Calculated properties

formula  space group  theory  calculated E_g (direct) [eV]
HfZrSi2O8  C222  HSEsol  5.240
SnPbGeSiO8  P2  HSEsol  2.554